HSE06 hybrid DFT run on wurtzite AlN in P63mc, interstitial Cl, charge +1 finished: smallest eigenvalue of the on-site force-constant matrix of Cl = 4.5 eV/Å², on-site IFC of Cl (intermediate axis) = 20.2 eV/Å², maximum principal value of the onsite force-constant tensor Φ_ii of the chlorine atom = 41.4 eV/Å²
r2SCAN meta-GGA run on gallium(III) arsenide (GaAs), substitutional Cl impurity at the As site (Cl_As), net charge +2 e (remark: rough, as a distortion around the defect is nearly unstable) finished: diagonal element of the isotropic on-site force-constant matrix of Cl = 1.7 eV/Å²
DFT (PBEsol) run on C in Fd-3m, interstitial Cl, charge +1 (remark: from a small supercell, whose images affect the defect strongly) finished: smallest eigenvalue of the on-site force-constant matrix of Cl = 17.2 eV/Å², on-site IFC of Cl (intermediate axis) = 52.0 eV/Å², maximum principal value of the onsite force-constant tensor Φ_ii of the chlorine atom = 113 eV/Å²